Computed values

clean Cu(111) single-crystal surface, ordered monolayer of the phosphonic acid C11H23O3P (R-PO(OH)2 → RPO3H* + ½ H2, R = undec-10-enyl), 3.64 molecules/nm², 1 per cell | optB88-vdW on rev-vdW-DF2 geometries (remark: not checked against measurements; noisy by about 0.05 eV) | substrate work function before coating 5.08 eV
BCl3 adsorbed on bare NiAl(110), coverage 1.08 per nm², intact | r2SCAN+rVV10 | adsorbate net charge from Bader analysis -0.96 e | work function change upon adsorption 0.29 eV